Computed values

A V(Ga) center in tetragonal AlGaSrS4 (space group P4/nbm) was studied in r2SCAN with HSE06 band edges (remark: further charges may be stable), where its zero-phonon energy for hole capture at a centre of charge 0 equals 2.04 eV, its Franck–Condon relaxation energy on hole trapping by the 0 charge state equals 1.75 eV, its mean energy of the phonons coupled to hole capture by a centre of charge 0 equals 13 meV, its HR factor S, lower limit (h⁺ capture, charge state 0) equals 139.6 and its classical hole capture barrier (q = 0) equals 0.01 eV.
As on Si's site next to interstitial O in α-quartz SiO2 (space group P3221) was studied in DFT-HSE06 (remark: the host may rearrange around As_Si–O_i(-3); As_Si–O_i(-3) may not be converged), where its transition level (-1/-3) above E_v equals 6.69 eV and its transition level (-1/-3) below E_c equals 1.09 eV.
Within r2SCAN with HSE06 band edges, a Ca(Y) center in tetragonal yttrium thiophosphate (YPS4) (space group I41/acd) (site 8a at 0 0.25 0.38) is found to have an acceptor level (0/-1) above E_v of 0.62 eV and an acceptor level (0/-1) below E_c of 2.59 eV.
Within r2SCAN with HSE06 band edges, Sr on Ag's site in AgMgVO4 (space group Pnma) (remark: further charges may be stable) is found to have a donor level (+1/0) above E_v of 2.62 eV and a donor level (+1/0) below E_c of 1.19 eV.
A (1 0 0) slab of monoclinic Ti6Sr2O13 (space group C2/m) (outermost layer Sr, subsurface O, from the bulk band edges) was studied in r2SCAN+U, where its EA equals 2.53 eV.
Within DFT-r2SCAN, a dilute Si solute in tetragonal InCo2Zr2 (space group P4/mbm) (remark: it replaces Co; with a chemical potential of -0.11 eV for the replaced atom) is found to have a solution enthalpy referenced to the pure solute element of -1.34 eV.
A V(Se) center in monoclinic CdAg2SiSe3S (space group Cm) (site 2a at 0.67 0 0.24) was studied in DFT-HSE06, where its transition level (+2/0) above E_v equals 0.39 eV, its transition level (+2/0) below E_c equals 1.12 eV, its acceptor level (0/-1) above E_v equals 1.24 eV and its acceptor level (0/-1) below E_c equals 0.27 eV.
Within r2SCAN+rVV10, a random alloy of Cd0.65Zn0.35SnAs2 (space group I-42d) is found to have an E_form of -0.20 eV atom⁻¹.